Computed values

Formula & Case & Method & Remark & Result \\
\hline
gaseous MoOBr & partial pressure 10 Pa in 100 Pa of N$_2$ & unimolecular rate theory on r2SCAN-D4//PBE0-D3(BJ) & the same calculation in ωB97M-V missed its lab check on main-group rates & log10 of an upper bound on the total one-step unimolecular decomposition rate in s⁻¹ (100 °C) -46.0; log10 of an upper bound on the total one-step unimolecular decomposition rate in s⁻¹ (200 °C) -34.3; log10 of an upper bound on the total one-step unimolecular decomposition rate in s⁻¹ (300 °C) -26.7; log10 of an upper bound on the total one-step unimolecular decomposition rate in s⁻¹ (400 °C) -21.3 \\
gaseous IrO3 & 10 Pa in 100 Pa of N2 & unimolecular rate theory on r2SCAN-D4//PBE0-D3(BJ) & the same calculation in ωB97M-V missed its lab check on main-group rates & log10 of an upper bound on the total one-step unimolecular decomposition rate in s⁻¹ (100 °C) -52.8; log10 of an upper bound on the total one-step unimolecular decomposition rate in s⁻¹ (200 °C) -38.9; log10 of an upper bound on the total one-step unimolecular decomposition rate in s⁻¹ (300 °C) -30.0; log10 of an upper bound on the total one-step unimolecular decomposition rate in s⁻¹ (400 °C) -23.7 \\
gaseous CH2CCH2 & 10 Pa in 100 Pa of N2 & unimolecular rate theory on ωB97M(2)//PBE0-D3(BJ) & the same calculation in ωB97M-V missed its lab check on main-group rates; faster routes may be missing & log10 of an upper bound on the total one-step unimolecular decomposition rate in s⁻¹ (100 °C) -36.3; log10 of an upper bound on the total one-step unimolecular decomposition rate in s⁻¹ (200 °C) -25.2; log10 of an upper bound on the total one-step unimolecular decomposition rate in s⁻¹ (300 °C) -18.1; log10 of an upper bound on the total one-step unimolecular decomposition rate in s⁻¹ (400 °C) -13.1 \\
gaseous MoBr4 & 10 Pa in 100 Pa of N2 & unimolecular rate theory on PBE0-D3(BJ) & the same calculation in ωB97M-V missed its lab check on main-group rates & log10 of an upper bound on the total one-step unimolecular decomposition rate in s⁻¹ (100 °C) -22.2; log10 of an upper bound on the total one-step unimolecular decomposition rate in s⁻¹ (200 °C) -14.4; log10 of an upper bound on the total one-step unimolecular decomposition rate in s⁻¹ (300 °C) -9.6; log10 of an upper bound on the total one-step unimolecular decomposition rate in s⁻¹ (400 °C) -6.3; temperature at which an upper bound on the total one-step unimolecular decomposition rate reaches 0.01 s⁻¹ 610 °C \\
gaseous WF3 & partial pressure 10 Pa in 100 Pa of N$_2$ & unimolecular rate theory on CCSD(T)//PBE0-D3(BJ) & the same calculation in ωB97M-V missed its lab check on main-group rates; spin-orbit coupling is treated only roughly; a ground state's spin is unsure & log10 of an upper bound on the total one-step unimolecular decomposition rate in s⁻¹ (100 °C) -57.9; log10 of an upper bound on the total one-step unimolecular decomposition rate in s⁻¹ (200 °C) -42.9; log10 of an upper bound on the total one-step unimolecular decomposition rate in s⁻¹ (300 °C) -33.2; log10 of an upper bound on the total one-step unimolecular decomposition rate in s⁻¹ (400 °C) -26.4 \\
gaseous CF2CCHCCF & partial pressure 10 Pa in 100 Pa of N$_2$ & unimolecular rate theory on ωB97M-V//PBE0-D3(BJ) & this method missed its lab check on main-group rates; faster routes may be missing & log10 of an upper bound on the total one-step unimolecular decomposition rate in s⁻¹ (100 °C) -31.8; log10 of an upper bound on the total one-step unimolecular decomposition rate in s⁻¹ (200 °C) -21.5; log10 of an upper bound on the total one-step unimolecular decomposition rate in s⁻¹ (300 °C) -14.7; log10 of an upper bound on the total one-step unimolecular decomposition rate in s⁻¹ (400 °C) -10.0; temperature at which an upper bound on the total one-step unimolecular decomposition rate reaches 0.01 s⁻¹ 680 °C \\
gaseous Rh(EtCp)(CO)2 & 10 Pa in 100 Pa of N2 & unimolecular rate theory on ωB97M(2)//PBE0-D3(BJ) & the same calculation in ωB97M-V missed its lab check on main-group rates; a ground state's spin is unsure & log10 of an upper bound on the total one-step unimolecular decomposition rate in s⁻¹ (100 °C) -14.2; log10 of an upper bound on the total one-step unimolecular decomposition rate in s⁻¹ (200 °C) -7.3; log10 of an upper bound on the total one-step unimolecular decomposition rate in s⁻¹ (300 °C) -2.9; log10 of an upper bound on the total one-step unimolecular decomposition rate in s⁻¹ (400 °C) 0.3; temperature at which an upper bound on the total one-step unimolecular decomposition rate reaches 0.01 s⁻¹ 325 °C \\
gaseous BH2OC(CF3)(CHC(CF3)(O)) & partial pressure 10 Pa in 100 Pa of N$_2$ & unimolecular rate theory on ωB97M-V//PBE0-D3(BJ) & this method missed its lab check on main-group rates; faster routes may be missing & log10 of an upper bound on the total one-step unimolecular decomposition rate in s⁻¹ (100 °C) -9.7; log10 of an upper bound on the total one-step unimolecular decomposition rate in s⁻¹ (200 °C) -4.2; log10 of an upper bound on the total one-step unimolecular decomposition rate in s⁻¹ (300 °C) -0.6; log10 of an upper bound on the total one-step unimolecular decomposition rate in s⁻¹ (400 °C) 1.9; temperature at which an upper bound on the total one-step unimolecular decomposition rate reaches 0.01 s⁻¹ 255 °C \\
gaseous WF5 & partial pressure 10 Pa in 100 Pa of N$_2$ & unimolecular rate theory on ωB97M-V//PBE0-D3(BJ) & this method missed its lab check on main-group rates & log10 of an upper bound on the total one-step unimolecular decomposition rate in s⁻¹ (100 °C) -46.0; log10 of an upper bound on the total one-step unimolecular decomposition rate in s⁻¹ (200 °C) -32.9; log10 of an upper bound on the total one-step unimolecular decomposition rate in s⁻¹ (300 °C) -24.3; log10 of an upper bound on the total one-step unimolecular decomposition rate in s⁻¹ (400 °C) -18.3 \\
gaseous Cu(hfac)(vtms) & 10 Pa in 100 Pa of N2, hfac: hexafluoroacetylacetonate, vtms: vinyltrimethylsilane, SiC5H12 & unimolecular rate theory on ωB97M-V//PBE0-D3(BJ) & this method missed its lab check on main-group rates & log10 of an upper bound on the total one-step unimolecular decomposition rate in s⁻¹ (100 °C) -3.9; log10 of an upper bound on the total one-step unimolecular decomposition rate in s⁻¹ (200 °C) 1.1; log10 of an upper bound on the total one-step unimolecular decomposition rate in s⁻¹ (300 °C) 4.4; log10 of an upper bound on the total one-step unimolecular decomposition rate in s⁻¹ (400 °C) 6.4; temperature at which an upper bound on the total one-step unimolecular decomposition rate reaches 0.01 s⁻¹ 130 °C \\
gaseous CH3CHNCH3 & partial pressure 10 Pa in 100 Pa of N$_2$ & unimolecular rate theory on CCSD(T)//PBE0-D3(BJ) & the same calculation in ωB97M-V missed its lab check on main-group rates; faster routes may be missing & log10 of an upper bound on the total one-step unimolecular decomposition rate in s⁻¹ (100 °C) -24.1; log10 of an upper bound on the total one-step unimolecular decomposition rate in s⁻¹ (200 °C) -15.1; log10 of an upper bound on the total one-step unimolecular decomposition rate in s⁻¹ (300 °C) -9.2; log10 of an upper bound on the total one-step unimolecular decomposition rate in s⁻¹ (400 °C) -5.2; temperature at which an upper bound on the total one-step unimolecular decomposition rate reaches 0.01 s⁻¹ 520 °C \\
gaseous Mo(CH2CHCHCH2)3 & 10 Pa in 100 Pa of N2 & unimolecular rate theory on CCSD(T)//PBE0-D3(BJ) & the same calculation in ωB97M-V missed its lab check on main-group rates; the fastest channel needs a change of spin, so may be far slower; a ground state's spin is unsure & log10 of an upper bound on the total one-step unimolecular decomposition rate in s⁻¹ (100 °C) -4.4; log10 of an upper bound on the total one-step unimolecular decomposition rate in s⁻¹ (200 °C) 1.0; log10 of an upper bound on the total one-step unimolecular decomposition rate in s⁻¹ (300 °C) 4.5; log10 of an upper bound on the total one-step unimolecular decomposition rate in s⁻¹ (400 °C) 6.1; temperature at which an upper bound on the total one-step unimolecular decomposition rate reaches 0.01 s⁻¹ 140 °C \\
gaseous Al(CH3)I2 & partial pressure 10 Pa in 100 Pa of N$_2$ & unimolecular rate theory on PBE0-D3(BJ) & the same calculation in ωB97M-V missed its lab check on main-group rates & log10 of an upper bound on the total one-step unimolecular decomposition rate in s⁻¹ (100 °C) -26.6; log10 of an upper bound on the total one-step unimolecular decomposition rate in s⁻¹ (200 °C) -17.4; log10 of an upper bound on the total one-step unimolecular decomposition rate in s⁻¹ (300 °C) -11.6; log10 of an upper bound on the total one-step unimolecular decomposition rate in s⁻¹ (400 °C) -7.7; temperature at which an upper bound on the total one-step unimolecular decomposition rate reaches 0.01 s⁻¹ 645 °C \\
gaseous CH4 & partial pressure 10 Pa in 100 Pa of N$_2$ & unimolecular rate theory on ωB97M-V//PBE0-D3(BJ) & this method missed its lab check on main-group rates & log10 of an upper bound on the total one-step unimolecular decomposition rate in s⁻¹ (100 °C) -48.0; log10 of an upper bound on the total one-step unimolecular decomposition rate in s⁻¹ (200 °C) -35.2; log10 of an upper bound on the total one-step unimolecular decomposition rate in s⁻¹ (300 °C) -26.8; log10 of an upper bound on the total one-step unimolecular decomposition rate in s⁻¹ (400 °C) -21.0 \\
gaseous WOBr3 & partial pressure 10 Pa in 100 Pa of N$_2$ & unimolecular rate theory on CCSD(T)//PBE0-D3(BJ) & the same calculation in ωB97M-V missed its lab check on main-group rates; a ground state's spin is unsure & log10 of an upper bound on the total one-step unimolecular decomposition rate in s⁻¹ (100 °C) -25.8; log10 of an upper bound on the total one-step unimolecular decomposition rate in s⁻¹ (200 °C) -17.2; log10 of an upper bound on the total one-step unimolecular decomposition rate in s⁻¹ (300 °C) -11.7; log10 of an upper bound on the total one-step unimolecular decomposition rate in s⁻¹ (400 °C) -8.1; temperature at which an upper bound on the total one-step unimolecular decomposition rate reaches 0.01 s⁻¹ 695 °C \\
gaseous CH3CH(CH3)NC(CH3)NC(CH3)CH3 & partial pressure 10 Pa in 100 Pa of N$_2$ & unimolecular rate theory on r2SCAN-D4//PBE0-D3(BJ) & the same calculation in ωB97M-V missed its lab check on main-group rates; faster routes may be missing & log10 of an upper bound on the total one-step unimolecular decomposition rate in s⁻¹ (100 °C) -17.8; log10 of an upper bound on the total one-step unimolecular decomposition rate in s⁻¹ (200 °C) -9.9; log10 of an upper bound on the total one-step unimolecular decomposition rate in s⁻¹ (300 °C) -4.6; log10 of an upper bound on the total one-step unimolecular decomposition rate in s⁻¹ (400 °C) -0.9; temperature at which an upper bound on the total one-step unimolecular decomposition rate reaches 0.01 s⁻¹ 370 °C \\